DFT results

## (111) surface of iridium with 25% of its fcc hollows occupied by oxygen in a 2×2 superstructure, surface Ir atom (bonded to 9 Ir, and to O of the adsorbate; 1.2 Å below the adsorbate-free surface's top heavy atom) beside intact adsorbed H2O, θ = 0.98 nm⁻²
r²SCAN on r²SCAN+rVV10 geometries results
Bader charge of Ir (ground state): 0.11 e
Bader charge of Ir (with the core hole, counting its charge): -0.05 e